DFT results

tetragonal BaCuCm$_{2}$O$_{5}$ (P4/mbm) by r2SCAN+U → Bader volume averaged over Ba sites 22.6 Å^3, Bader volume averaged over Cu sites 11.4 Å^3, average Bader volume of Cm 16.0 Å^3, Bader volume averaged over O sites 12.6 Å^3
monoclinic NaSrFe$_{2}$Cl$_{8}$ (C2/m) by r2SCAN+U+rVV10 → Bader volume averaged over Na sites 9.1 Å^3, Bader volume averaged over Sr sites 19.3 Å^3, Bader volume averaged over Fe sites 12.3 Å^3, Bader volume averaged over Cl sites 33.8 Å^3
monoclinic KAgBiCl$_{6}$ (C2) by r2SCAN+rVV10 → Bader volume averaged over K sites 21.9 Å^3, Bader volume averaged over Ag sites 17.0 Å^3, Bader volume averaged over Bi sites 20.6 Å^3, Bader volume averaged over Cl sites 34.1 Å^3
orthorhombic CsAuGa$_{2}$ (Cmcm) by r2SCAN → Bader volume averaged over Cs sites 39.2 Å^3, Bader volume averaged over Au sites 28.6 Å^3, Bader volume averaged over Ga sites 24.2 Å^3
KSbH2Br8 (P-1) by r2SCAN+rVV10 → Bader volume averaged over K sites 23.4 Å^3, Bader volume averaged over Sb sites 15.2 Å^3, Bader volume averaged over H sites 5.3 Å^3, Bader volume averaged over Br sites 38.3 Å^3
Sc4Pd2AuIn (R-3m) by r2SCAN → Bader volume averaged over Sc sites 11.5 Å^3, Bader volume averaged over Pd sites 26.6 Å^3, Bader volume averaged over Au sites 29.6 Å^3, Bader volume averaged over In sites 26.3 Å^3
orthorhombic Mg$_{3}$Pt$_{4}$Ge$_{4}$ (Immm) by r2SCAN → Bader volume averaged over Mg sites 6.2 Å^3, Bader volume averaged over Pt sites 26.9 Å^3, Bader volume averaged over Ge sites 16.0 Å^3
C14H12O6S3 (C2/c) by r2SCAN+rVV10 → Bader volume averaged over C sites 8.9 Å^3, Bader volume averaged over H sites 6.6 Å^3, Bader volume averaged over O sites 16.9 Å^3, Bader volume averaged over S sites 17.7 Å^3
triclinic Mo$_{2}$O$_{2}$(PO$_{4}$)(P$_{2}$O$_{7}$) (P$\bar{1}$) by r2SCAN+U → Bader volume averaged over Mo sites 9.3 Å^3, Bader volume averaged over P sites 2.8 Å^3, Bader volume averaged over O sites 16.1 Å^3
orthorhombic CsVOF$_{4}$ (Pnma) by r2SCAN → Bader volume averaged over Cs sites 35.6 Å^3, Bader volume averaged over V sites 6.3 Å^3, Bader volume averaged over O sites 18.3 Å^3, Bader volume averaged over F sites 15.3 Å^3
orthorhombic La$_{2}$Pt$_{9}$Ga$_{16}$ (Immm) by r2SCAN → Bader volume averaged over La sites 21.5 Å^3, Bader volume averaged over Pt sites 22.8 Å^3, Bader volume averaged over Ga sites 13.7 Å^3
monoclinic BaInCl$_{3}$ (P2$_{1}$/m) by r2SCAN+rVV10 → Bader volume averaged over Ba sites 25.8 Å^3, Bader volume averaged over In sites 32.7 Å^3, Bader volume averaged over Cl sites 31.8 Å^3
trigonal FrAsP$_{2}$O$_{8}$ (P$\bar{3}$) by r2SCAN → Bader volume averaged over Fr sites 41.8 Å^3, Bader volume averaged over As sites 5.5 Å^3, Bader volume averaged over P sites 2.9 Å^3, Bader volume averaged over O sites 15.1 Å^3
tetragonal FePtAl$_{2}$ (P4/mmm) by r2SCAN → Bader volume averaged over Fe sites 15.4 Å^3, Bader volume averaged over Pt sites 26.4 Å^3, Bader volume averaged over Al sites 6.2 Å^3
hexagonal Ta$_{3}$MoS$_{6}$ (P6$_{3}$22) by r2SCAN → Bader volume averaged over Ta sites 13.2 Å^3, Bader volume averaged over Mo sites 14.1 Å^3, Bader volume averaged over S sites 20.6 Å^3
monoclinic Tl$_{4}$BiBr$_{7}$ (C2/m) by r2SCAN+rVV10 → Bader volume averaged over Tl sites 33.0 Å^3, Bader volume averaged over Bi sites 21.1 Å^3, Bader volume averaged over Br sites 37.1 Å^3